Calculated properties

bilayer with ZrSeS on top of MoSe₂ by r²SCAN+rVV10 => areal binding energy 15.37 meV/Å², interlayer spacing 3.396 Å, interfacial dipole 0.065 eV
bilayer with HfNBr on top of SnS by r²SCAN+rVV10 => areal binding energy 14.78 meV/Å², interlayer spacing 3.511 Å, interfacial dipole -0.128 eV
bilayer with SbI₃ on top of ZrS₂ by r²SCAN+rVV10 => areal binding energy 11.18 meV/Å², interlayer spacing 3.523 Å, interfacial dipole -0.112 eV
bilayer with MoTeS on top of HgI₂ by r²SCAN+rVV10 => areal binding energy 11.71 meV/Å², interlayer spacing 3.449 Å, interfacial dipole 0.05 eV